[CCSD(T)//ωB97X-D3(BJ)] gas-phase dissociative ionization e⁻ + SnMe(OMe)2 → Sn(OMe)2 + CH3⁺ + 2 e⁻ (remark: not checked against measurements): thermochemical threshold energy at 0 K = 10.54 eV
[rev-vdW-DF2] (0001) face of 4H-SiC with each surface silicon capped by a single OH group, band of the symmetric Mo-O stretch of O bonded to Mo (one mode per cell) at the reacting site after the step O-H* + MoO2Cl2 → O-MoO2Cl* + HCl, 1.0 nm² cell (remark: an idealized termination; the product may have lower forms): harmonic wavenumber = 992 cm-1
[r2SCAN+rVV10] bare GaN(10-10), Ru atom (bonded to 9 C, and to Ga of the surface) of intact adsorbed RuCp2, coverage 1.01 per nm² (remark: partly dissociated, with a bond stretched by over 18%): shortest bond length Ru-C = 2.13 Å, longest bond length Ru-C = 2.23 Å, bond length Ru-Ga (to the surface) = 2.53 Å, height above the adsorbate-free surface's top heavy atom = 2.8 Å
[DD-r2SCAN] α-quartz SiO2 in P3221, Mg on Si's site next to P on Si's site, net spin 1 μB at charge 0 and 0 μB at charge -1 (remark: such values missed their lab check): emission width at 0 K (electron capture at charge 0) = 0.72 eV, emission width at 0 K (hole capture at charge -1) = 0.66 eV